Crystal & Symmetry & Case & Method & Remark & Workfunction [eV] \\
\hline
HfMoSb$_{4}$ (hafnium molybdenum antimonide) & Cm, monoclinic & (010) surface plane, 7.2 Å thick film & r2SCAN meta-GGA & - & 4.45 \\
RhCu$_{3}$Ga$_{3}$ intermetallic & P6$_{3}$/m, hexagonal & (0001) surface plane, 4.1 Å thick film & DFT (PBEsol) & - & 4.48 \\
La$_{2}$Pd$_{6}$Sn intermetallic & P$\bar{3}$m1, trigonal & (10$\bar{1}$1) surface plane, 15.4 Å thick film & r2SCAN meta-GGA & - & 2.78 \\
Pt$_{3}$In intermetallic & I4/mmm, tetragonal & (100) surface plane, 8.1 Å thick film & DFT-LDA & - & 5.18 \\
rammelsbergite (NiAs2) & Pnnm & (100) surface, 9.5 Å film & r²SCAN+rVV10 & - & 4.90 \\
Ti4AuGaC2 & P-6m2 & (11-20) surface, 6.1 Å film & r2SCAN meta-GGA & - & 3.37 \\
PtNi$_{4}$CuAl$_{4}$ intermetallic & Amm2, orthorhombic & (010) surface plane, 3.8 Å thick film & HSE06 hybrid DFT & - & 4.54 \\
HfFeGe (hafnium iron germanide) & I4/mmm, tetragonal & (001) surface plane, 19.7 Å thick film & optB86b-vdW & doubtful & 3.63 \\
BaMoF6 & - & (11-20) film, about 11 Å thick (on the ordered crystal's own axes), with Br for the outermost F & DFT (PBEsol) & - & 5.55 \\
CoPdSn2 & P-3m1 & (10-10) surface, 3.4 Å film & BLYP & - & 4.02 \\
VRu3Ge2 & P4/mmm & (101) surface, 11.3 Å film & HSE06 hybrid DFT & doubtful & 4.39 \\
Ti6NO2 & P-31m & (11-20) surface, 5.1 Å film & r²SCAN+D3(BJ) & - & 3.46 \\
(101) Zr$_{6}$C$_{2}$N surface & P4$_{2}$/mnm, tetragonal & 9.5 Å thick film & DFT (PBEsol) & - & 3.25 \\
ZrMoN (zirconium molybdenum nitride) & P4/nmm, tetragonal & (100) surface plane, 4.8 Å thick film & r2SCAN meta-GGA & - & 3.45 \\
Pu$_{2}$TaRh$_{9}$ intermetallic & P$\bar{3}$m1, trigonal & (0001) surface plane, 6.8 Å thick film & DFT (PBEsol) & - & 4.10 \\
MoNiCu intermetallic & P$\bar{6}$m2, hexagonal & (11$\bar{2}$0) surface plane, 6.1 Å thick film & HSE06 hybrid DFT & - & 4.84 \\
LaPdCuSn$_{2}$ intermetallic & P2$_{1}$/m, monoclinic & (010) surface plane, 6.7 Å thick film & AM05 & - & 3.61 \\
Ru$_{2}$RhAl$_{3}$ intermetallic & P4/mmm, tetragonal & (110) surface plane, 6.3 Å thick film & HSE06 hybrid DFT & - & 4.82 \\
(11$\bar{2}$0) Ti$_{4}$BiN$_{2}$S surface & P$\bar{6}$m2, hexagonal & 8.0 Å thick film & r2SCAN meta-GGA & - & 3.82 \\
Ti4MoC4 & I4/m & (001) surface, 8.6 Å film & r²SCAN+SOC & - & 3.99 \\
Cr3CN & Cmcm & (110) surface, 7.9 Å film & r2SCAN meta-GGA & - & 4.17 \\
Fe2Ni7 & P-31m & (0001) surface, 12.0 Å film & BEEF-vdW & - & 5.08 \\
Co3Si & Cmcm & (001) surface, 5.5 Å film & r2SCAN meta-GGA & - & 4.82 \\
Ca$_{2}$LaAu$_{2}$ intermetallic & P4/mbm, tetragonal & (101) surface plane, 7.6 Å thick film & r²SCAN+SOC & - & 2.89 \\